At the DD-PBE0 on HSE06 geometries level, Te on Si's site next to a vacancy of Si in diamond cubic Si (Fd-3m) (charge +1, spin 1/2, about Cs symmetry, nucleus: Si with 4 Si at 2.34 to 2.38 Å, 5.94 Å from the atom with the most spin, mean of 2 alike) (remark: the isotropic part lacks core polarization) shows an isotropic HFCC of ²⁹Si of -13.6 MHz and an axial spin-dipolar term b of the ²⁹Si A-tensor (A∥ = a<sub>iso</sub> + 2b) of -3.20 MHz.